First-principles data

Q: What does optPBE-vdW give for bismuth(III) telluride (Bi₂Te₃) [No. 11]?
A: The median photon energy hν for optical transitions is 2.141 eV.

Q: What does DFT-HSE06 give for ytterbium(II) iodide (YbI₂) [No. 58]?
A: The median photon energy hν for optical transitions is 7.905 eV.

Task: estimate the DFT (LDA) result for xenon (Xe) [No. 194].
Answer: median photon energy hν for optical transitions 9.565 eV and energy relative to the body-centred cubic (bcc) structure -12.13 meV per atom

Q: What does DFT-PBEsol give for GeZrO₃ [No. 221]?
A: The median photon energy hν for optical transitions is 4.402 eV.

Task: estimate the DFT-r2SCAN result for KSc2NbO6 [R3].
Answer: median photon energy hν for optical transitions 8.064 eV

Task: estimate the MS-PBEl result for SnGe2SiSe8 [P-4] (remark: doubtful: it relaxed to a cell whose proportions differ from the given one's by over 8%).
Answer: median photon energy hν for optical transitions 5.001 eV

Task: estimate the LAK result for BaGeAs₂O₈ [No. 12] ((001) in-plane biaxial strain of +1.6%).
Answer: median photon energy hν for optical transitions 10.75 eV, strain energy Es 3.821 meV per atom and ⟨σ∥⟩ (tension positive) 2.922 GPa

Task: estimate the DFT-r2SCAN result for strontium nitride (SrN₆) [No. 11] (under uniaxial strain of +0.5% in the [100] direction).
Answer: median photon energy hν for optical transitions 6.174 eV, strain energy Es 0.037 meV per atom and axial stress under uniaxial loading (tensile positive) 0.360 GPa